[r2SCAN+rVV10] BaPtH3 (#139): mass per unit volume = 8.29 g cm⁻³, energy of cohesion = 3.73 eV/atom